Simulation summary

crystal, symmetry, system, theory, result, measured
LiSbSe2, Fd-3m, start: r²SCAN, GW (G0W0 from r²SCAN), theoretical band gap 1.67 eV, -
tetragonal TlSe, -, -, r²SCAN+rVV10, formation energy -0.37 eV per atom, "formation enthalpy = -14.65 kcal/mol, or -0.3176 eV/atom (298 K)"
ThMoB4, Cmmm, -, r²SCAN, root-mean-square Fermi velocity 3.25 10⁵ m/s, -
CsPdSn, P21/m, -, r²SCAN, density 5.76 g/cm³; cohesive energy 3.11 eV/atom; states at Fermi level 0.21 per eV per atom, -
Cs2MgI2Cl2, I4/mmm, -, "r²SCAN+rVV10 with independent particles and G0W0's gap, at 230 nm", "birefringence at 230 nm, if that lies below the direct gap 0.067; refractive index at 230 nm, if that lies below the direct gap 1.90", -
Rb3PO2S2, Pnma, gap: G0W0, the Bethe-Salpeter equation (on r²SCAN's bands), binding energy of the lowest singlet exciton by the Bethe-Salpeter equation 1.242 eV; height of the first bright exciton above the lowest singlet 4 meV; separation of the lowest singlet from the first that isn't dark 4 meV; total oscillator strength of the first bright exciton 0.23 per nm³; best-polarised oscillator strength of the first bright exciton 0.7 per nm³; height of the lowest singlet exciton above the lowest triplet 512.4 meV, -
Pt3BiP, P4mm, -, PBEsol, volume 18.0 Å³ per atom, -
Cs2TeS2, Imm2, -, r²SCAN+rVV10, volume 35.0 Å³ per atom, -
Ba5Zr5Ge2S19, P21/m, -, HSE06, theoretical band gap 1.86 eV, -
Nb2BTe2, P-3m1, -, optB88-vdW, density 7.21 g/cm³; states at Fermi level 1.05 per eV per atom, -
TiNiGe, Pnma, -, r²SCAN, volume 13.7 Å³ per atom, -
LiNbOCl4, C2, -, r²SCAN+D4, magnetic moment 0.00 μB per atom, -
RaPbO3, Pm-3m, -, HSE06 with spin-orbit coupling, band gap by HSE06 with spin-orbit coupling 0.00 eV; inversion energy by HSE06 (negative if inverted) -0.58 eV, -
LaTiSn3, P63/mmc, -, r²SCAN, density 7.04 g/cm³; energy above competing phases -9 meV/atom; cohesive energy 4.27 eV/atom; states at Fermi level 0.29 per eV per atom, -
ordered Mg0.6Zn0.4O, I4/mmm, -, r²SCAN, "holes' distance to the next band at their edge 0.00 eV; electrons' least distance to the next band, among the states near their edge 2.02 eV; holes' least distance to the next band, among the states near their edge 0.00 eV", -
Cs3AuGe4, Pmmn, -, r²SCAN, formation energy -0.34 eV per atom, -
ThNBr, P4/nmm, -, HSE06, theoretical least direct gap 3.79 eV, -
BaAg2Bi2, Cmmm, -, r²SCAN, density 8.54 g/cm³; energy above competing phases 61 meV/atom; cohesive energy 2.89 eV/atom; states at Fermi level 0.41 per eV per atom, -
SrN2, I4/mmm, -, r²SCAN, "lowest optical vibration at Γ 246 cm⁻¹; highest vibration at Γ, without the longitudinal shift 1566 cm⁻¹", -
YTeBr, Pmmn, -, r²SCAN+rVV10, volume 34.6 Å³ per atom, -
GaRhO3, P63/mmc, -, r²SCAN, electronic permittivity by r2SCAN 6.35, -
glaserite-type Tl2MoO4, P-3m1, -, HSE06, theoretical band gap 4.07 eV, -
Mg5SnSb2, R-3m, -, HSE06, theoretical band gap 0.22 eV, -
RaMg, Pm-3m, -, PBEsol, formation energy 0.01 eV per atom, -
K3Al2As3, P21/m, -, r²SCAN+rVV10, density 3.02 g/cm³; energy above competing phases -71 meV/atom; cohesive energy 3.15 eV/atom, -
RbTaMoO6, C2, -, r²SCAN, formation energy -2.58 eV per atom, -
SrZnAsP, P21/m, -, r²SCAN+rVV10, formation energy -0.85 eV per atom, -
defect chalcopyrite CdAl2Se4, I-4, -, an optimally tuned hybrid (PBE-based), tuned share of exact exchange at short range 36.1 %; spread of the Wannier function that it's tuned on 2.71 Å², -
CsLi2(OH)3, P21/m, -, r²SCAN, "electronic permittivity 2.55; lowest optical vibration at Γ 55 cm⁻¹; highest vibration at Γ, with the longitudinal shift 3822 cm⁻¹", -
In3Bi2, P-3m1, -, r²SCAN+rVV10, magnetic moment 0.00 μB per atom, -
Mg2Rh5SiB2, P4/mbm, -, "PBEsol, quasi-harmonic to first order", mean linear thermal expansion at 300 K by PBEsol 8.9 10⁻⁶/K; mean linear thermal expansion from 300 to 1000 K by PBEsol 9.9 10⁻⁶/K; mean Grüneisen parameter at 300 K by PBEsol 1.97; thermal pressure coefficient at 300 K by PBEsol 5.72 MPa/K, -
Li15Cu8Ge6, R-3m, -, BEEF-vdW, volume 13.6 Å³ per atom, -